When SnGeSe4 in C2/m is calculated with LDA, the lowest optical phonon at the zone centre (negative if imaginary) is 58.37 cm⁻¹.